## hexagonal GaN (P6<sub>3</sub>mc), gallium recoil atom, wurtzite lattice, 4 N nearest neighbours, simulation cell of 192 atoms at 0 K, initial velocity at roughly 3° to [000-1] and 69° to the direction towards a bonded neighbour, along a line passing 0.2 Å from the N atom 3.2 Å in front, a single 51.4 eV recoil event
r2SCAN molecular dynamics results
time of the highest potential energy: 122.2 fs
distance of the struck atom from its site (at the highest potential energy): 2.78 Å
closest Ga-Ga approach in the cell: 1.92 Å
closest Ga-N approach in the cell: 1.21 Å
closest N-N approach in the cell: 1.06 Å

## WS2, recoiling W atom, 2H polytype, bonded to 6 S, 150-atom cell at 0 K, at r2SCAN+rVV10's lattice, kicked about 3° off [10-10], 65° from pointing at a bonded neighbour, on a line that passes 1.4 Å from the W atom 2.8 Å ahead, one trajectory after a recoil of 35.7 eV
r2SCAN molecular dynamics results
time of the highest potential energy: 165.3 fs
distance of the struck atom from its site (at the highest potential energy): 2.91 Å
closest S-S approach in the cell: 1.98 Å
closest S-W approach in the cell: 2.01 Å
closest W-W approach in the cell: 1.97 Å

## AlF<sub>3</sub>, aluminum recoil atom, 176-atom α-AlF<sub>3</sub> supercell at 0 K, 6-fold F-coordinated recoil atom, v ∥ [1 -0.81 -0.19 0.09], 38° to the nearest bond, b = 1.0 Å for the F atom 3.4 Å ahead, one trajectory, T<sub>recoil</sub> = 42.8 eV
r2SCAN molecular dynamics results
time of the highest potential energy: 46.9 fs
distance of the struck atom from its site (at the highest potential energy): 3.20 Å
closest Al-Al approach in the cell: 2.28 Å
closest Al-F approach in the cell: 1.27 Å
closest F-F approach in the cell: 1.70 Å

## InGaZnO<sub>4</sub>, oxygen recoil atom, layered Ga/Zn-ordered phase, axes b < a < c, first shell 2 Ga and 2 Zn, N = 182, 0 K, initial velocity along [0.39 -1 -0.17], 62° from the nearest neighbour bond, O atom 4.2 Å along the track at 0.5 Å impact parameter, one trajectory, recoil energy 14.3 eV
r2SCAN molecular dynamics results
remark: may be off, as a trajectory didn't conserve energy well
time of the highest potential energy: 106.4 fs
distance of the struck atom from its site (at the highest potential energy): 3.84 Å
closest Ga-Ga approach in the cell: 2.98 Å
closest Ga-In approach in the cell: 3.29 Å
closest Ga-O approach in the cell: 1.68 Å
closest Ga-Zn approach in the cell: 2.69 Å

## cubic InP (F-43m), indium recoil atom, primary knock-on atom with 4 bonds to P, initial kinetic energy 14.3 eV, directed along [0.34 0.92 -1], 49° from head-on with a bonded neighbor, aimed 1.0 Å wide of the In atom 4.0 Å ahead, one 144-atom simulation at 0 K
r2SCAN molecular dynamics results
time of the highest potential energy: 190.9 fs
distance of the struck atom from its site (at the highest potential energy): 4.23 Å
closest In-In approach in the cell: 2.28 Å
closest In-P approach in the cell: 2.18 Å
closest P-P approach in the cell: 3.03 Å